{"compound": "V-Cu compound V₂Cu", "space_group": "P2₁/m, No. 11", "method": "OFR2", "volume [Å³ per atom]": 12.4}